At the PET-OMat-S (machine-learned potential) level, Hg substituting for In in Cu2InAlO4 in R-3m (1 in 4) shows a substitution energy of 3.9 eV.
At the SevenNet-l3i5 (machine-learned potential) level, carbon incorporated on the nitrogen sublattice (C$_{\mathrm{N}}$) (site 2 of 2) in beta-Si$_3$N$_4$ (1 in 16) shows a substitution energy of 3.7 eV.
At the PBE+D3(BJ) level, arsenic incorporated on the sulfur sublattice (As$_{\mathrm{S}}$) (site 3 of 3) in S1 Se1 Sn1 in P3m1 (1 in 12) shows a substitution energy of 1.8 eV.
According to SevenNet-0 (machine-learned potential), silicon incorporated on the gallium sublattice (Si$_{\mathrm{Ga}}$) in gallium aluminum antimonide (Ga$_2$AlSb$_3$) in I$\bar{4}$m2 (under -1% of biaxial strain in the (001) plane, 1 in 10) has a substitution energy of 0.8 eV.
According to MACE-MPA-0 (machine-learned potential), sulfur incorporated on the nitrogen sublattice (S$_{\mathrm{N}}$) in w-BN in P6$_3$mc (1 in 36) has a substitution energy of 6.6 eV.
At the PET-OMat-S (machine-learned potential) level, S substituting for Br in Cs2IBr in I4/mmm (under -0.8% of biaxial strain in the (001) plane, 1 in 8) shows a substitution energy of 2.7 eV.
At the PET-MAD-S 1.6 (machine-learned potential) level, indium incorporated on the silicon sublattice (In$_{\mathrm{Si}}$) (site 2 of 2) in ordered Ge$_{0.25}$Si$_{0.75}$O$_2$ in Cmmm (1 in 6) shows a substitution energy of 6.7 eV.
According to PBEsol, Zn substituting for Ag (next to 1 Br and 3 Cl) in Ag2ClBr in P3m1 (1 in 18) has a substitution energy of 0.1 eV.
According to SevenNet-l3i5 (machine-learned potential), fluorine incorporated on the carbon sublattice (F$_{\mathrm{C}}$) in C3 N1 Zr4 in Pm$\bar{3}$m (1 in 12) has a substitution energy of -2.9 eV.
According to PBE, palladium incorporated on the copper sublattice (Pd$_{\mathrm{Cu}}$) in C15b Laves phase MgCu$_4$Sn (1 in 16) (remark: doubtful: it includes the strain energy of another functional's geometry) has a substitution energy of -0.4 eV.
According to r2SCAN, boron incorporated on the germanium sublattice (B$_{\mathrm{Ge}}$) (site 3 of 5) in ordered Si$_{0.5}$Ge$_{2.5}$N$_4$ in Pm (1 in 10) (remark: doubtful: it includes the strain energy of another functional's geometry) has a substitution energy of 0.5 eV.
At the PBE level, arsenic incorporated on the germanium sublattice (As$_{\mathrm{Ge}}$) in calcium palladium germanide (CaPd$_2$Ge$_2$) in I4/mmm (1 in 10) shows a substitution energy of -0.1 eV.
According to optB86b-vdW, chlorine incorporated on the oxygen sublattice (Cl$_{\mathrm{O}}$) in rutile SnO$_2$ (1 in 32) (remark: doubtful: it includes the strain energy of another functional's geometry) has a substitution energy of 3.1 eV.
At the RPBE level, Sn substituting for Si (10-fold site) in CoNiSi4 in R-3m (1 in 16) (remark: doubtful: it includes the strain energy of another functional's geometry) shows a substitution energy of 1.6 eV.
At the r2SCAN level, sulfur incorporated on the phosphorus sublattice (S$_{\mathrm{P}}$) (next to 3 Ta and 3 W) in tantalum tungsten molybdenum phosphide (TaWMoP$_3$) in P3m1 (1 in 12) shows a substitution energy of 0.5 eV.
According to PBE, lead incorporated on the sodium sublattice (Pb$_{\mathrm{Na}}$) in potassium sodium chloride (K$_2$NaCl$_3$) in P$\bar{3}$m1 (1 in 4) has a substitution energy of 3.3 eV.
At the LDA level, Se substituting for F in PbF2 in R-3m (under -3% of biaxial strain in the (111) plane, 1 in 16) (remark: doubtful: it includes the strain energy of another functional's geometry) shows a substitution energy of 6.6 eV.
At the PBEsol level, mercury incorporated on the gallium sublattice (Hg$_{\mathrm{Ga}}$) in ordered Ga$_{0.5}$Al$_{0.5}$As$_{0.5}$Sb$_{0.5}$ in Pmm2 (1 in 8) (remark: doubtful) shows a substitution energy of 0.9 eV.
According to rev-vdW-DF2, aluminum incorporated on the silicon sublattice (Al$_{\mathrm{Si}}$) in Cr1 Si1 Te3 in R$\bar{3}$ (1 in 6) has a substitution energy of -0.1 eV.
At the LDA level, I substituting for Te in Cd3TeS2 in Cm (1 in 6) shows a substitution energy of 0.3 eV.
According to LDA, Ag substituting for Cd in CdSiN2 in R3m (1 in 7) (remark: doubtful: it includes the strain energy of another functional's geometry) has a substitution energy of 1.2 eV.
At the PBE level, Pb substituting for Ag in AgSbTe2 in R-3m (1 in 7) shows a substitution energy of -0.2 eV.
According to r²SCAN+rVV10, Re substituting for Mo in TaMoS4 in P-6m2 (1 in 4) has a substitution energy of 1.4 eV.
According to SevenNet-l3i5 (machine-learned potential), S substituting for N (next to 3 Ga and 1 In) in In3Ga2AlN6 in Cm (1 in 18) has a substitution energy of 0.0 eV.